| formula | symmetry | theory | result |
|---|---|---|---|
| MnBO₃ | C2/c, #15 | r²SCAN+U | maximum local magnetic moment 3.42 μ_B; saturation magnetization 1.02 T; E(lowest non-FM order) − E(FM) 8.8 meV per magnetic atom |
| Ca6MgCd2 | Immm | DFT-r2SCAN | heat of formation -0.18 eV/atom |